Computed values

compound  space group  case  theory  remark  result
K₂AgAuZrTe₄  C222  -  hybrid DFT (HSE06)  -  theoretical density 5.339 g/cm3; mean NN distance 2.989 angstrom; lattice parameter a 6.342 angstrom; lattice constant b 14.77 angstrom; lattice constant c 6.540 angstrom; mean interatomic distance between silver and its 4 nearest neighbouring atoms 2.827 angstrom
Hf2Pt2S3Se5  -  neutral Se vacancy (site 2 of 3) in a sheet, 36-atom cell  hybrid DFT (HSE06)  -  thickness between the outermost atoms 3.565 angstrom; average outward displacement of the defect's nearest neighbors 0.254 angstrom; greatest distance moved by any host atom 0.688 angstrom
D024 TiPd3  P63/mmc  V substituting for Ti (site 2 of 2), 1 in 12  DFT (r2SCAN)  -  lattice parameter a 5.510 angstrom; lattice constant c 8.980 angstrom; ⟨d⟩ from the doped site to its 12 NNs 2.769 angstrom; change in average atomic volume 0.030 %
NbPd₅  C2/m  Pt at the Pd position (site 2 of 3), 5% Pt  DFT (r2SCAN)  -  density of states within about 0.4 eV of the Fermi energy 0.739 states/eV per atom
Ge2SnF8  C2/m  O substituting for F (site 3 of 3), 1 in 24  rVV10  doubtful: differences from other cells or methods may come from unequal k-meshes, smearings or other settings  largest single-site spin moment (m_max) 0.177 μ_B
HfWTi₂O₈  C2/m  -  DFT (r2SCAN)  -  density of states within about 0.4 eV of the Fermi energy 0.299 states/eV per atom; spin polarization near EF 74.33 %; largest single-site spin moment (m_max) 0.734 μ_B
Cd9Se3Te5S  P31m  middle pair  OFR2  doubtful: it includes the strain energy of another functional's geometry  defect pairing energy (negative when pairing is favourable) -0.016 eV
PdSiS2Se  C2/m  Bi substituting for Se, 1 in 6  r²SCAN+rVV10  -  total spin moment per cell 1 μ_B; largest single-site spin moment (m_max) 0.183 μ_B
marcasite-type ruthenium dinitride  -  Mo at the Ru position, 1 in 8  optPBE-vdW  doubtful: it includes the strain energy of another functional's geometry  ΔE_sub -0.7 eV
hexagonal nickel nitride  -  -  r²SCAN-L  -  density of states within about 0.4 eV of the Fermi energy 0.710 states/eV per atom
magnesium metasilicate post-perovskite  Cmcm  Ag at the Si position, 1 in 6  AM05  doubtful: it includes the strain energy of another functional's geometry  ΔE_sub 9.7 eV
LaNiSb₂  P4/nmm  Al at the Ni position, 25% Al  TM  -  density of states within about 0.4 eV of the Fermi energy 0.547 states/eV per atom
Cu₂Al₃  Fmmm  -  hybrid DFT (HSE06)  -  computed E_gap 0.0 eV
L10 VIr  -  Sn at the Ir position, 1 in 16  hybrid DFT (HSE06)  -  density of states within about 0.4 eV of the Fermi energy 0.555 states/eV per atom
CrRh8  -  (100) film, about 8 Å thick ({110} on the underlying cubic axes), with Au for the outermost Rh  TM  doubtful  vacuum work function 5.0 eV
BaYZn2Ge2  P-3m1  (11-20) surface, 6.4 Å film  DFT (r2SCAN)  -  mean NN distance 2.730 angstrom; slab thickness between the outermost nuclei 4.777 angstrom; shortest interatomic distance 2.471 angstrom
TlAuI₆(1 0 0) surface  C2/m  14.4 Å film  DFT (LDA)  -  vacuum work function 5.7 eV
L12 Fe₃Ni  Pm-3m  -  DFT (r2SCAN)  -  density of states within about 0.4 eV of the Fermi energy 0.912 states/eV per atom; spin polarization near EF -72.34 %; largest single-site spin moment (m_max) 2.879 μ_B
Ta₃Nb₃W  Cm  -  PET-OMAD-S (machine-learned potential)  -  G_Hill 32.83 GPa; polycrystalline Young's modulus (Hill) 92.65 GPa; ω_max(Γ) of the simulation cell 201.4 cm^-1; ΔE_mix vs. C2/m Ta₆W and C2/m Nb₆W 6.572 meV atom⁻¹; ν (Hill average) 0.411; longitudinal sound speed in the polycrystalline material 3.973 km/s
OsTe2  Pnnm  (010) surface, 12.8 Å film  DFT (PBEsol)  -  vacuum work function 4.7 eV
CrAlSe₃  P2₁/m  2D sheet, 1 layer  rVV10  -  cleaving energy 0.3 J m-2
Pt2Cu4Al9  R3  Pb substituting for Pt (site 2 of 2), 1 in 4  r²SCAN+SOC  -  ΔE_sub 5.8 eV
CaCuBi  P-62m  -  PET-MAD-S 1.6 (machine-learned potential)  -  bulk modulus K 52 GPa
Ga8Te2Se5S  P1  Bi substituting for Te (site 2 of 2), 1 in 4  SOGGA  doubtful: it includes the strain energy of another functional's geometry  ΔE_sub 1.0 eV
Hf₄Nb₂Al₃C₃  C2/c  neutral Al self-interstitial, 24-atom cell, from the pure elements  hybrid DFT (HSE06)  doubtful: it includes the strain energy of another functional's geometry  formation enthalpy 1.2 eV
Ba₂AgIn₂(0 1 0) surface  C2/m  7.8 Å film  HISS  -  density of states within about 0.2 eV of the Fermi energy 0.540 states/eV per atom
Ag₂SiSeTe₂  Cmc2₁  -  r²SCAN+D4  -  computed E_gap 0.7 eV
SiS  -  sheet  DFT (r2SCAN)  -  lattice parameter a 3.316 angstrom; lattice constant b 3.957 angstrom; thickness between the outermost atoms 4.059 angstrom
SrMgS₂O₈  R-3  neutral O self-interstitial, 48-atom cell  PBE0-1/3  -  computed widest gap in the density of states around EF 9.105 eV; computed electronic gap between occupied and empty levels 9.105 eV
RbK5P2  P3m1  -  DFT (PBEsol)  -  lowest zone-centre optic mode frequency (negative when imaginary) 51.07 cm^-1
LaCoSb₂  P4/nmm  neutral antisite La on the Co sublattice, 32-atom cell, from the pure elements  PET-OMat-S (machine-learned potential)  -  formation enthalpy 1.8 eV
Mn₃Se₄Te₂  P3m1  -  DFT (LDA)  -  density of states within about 0.4 eV of the Fermi energy 0.485 states/eV per atom; spin polarization near EF 28.46 %; largest single-site spin moment (m_max) 3.605 μ_B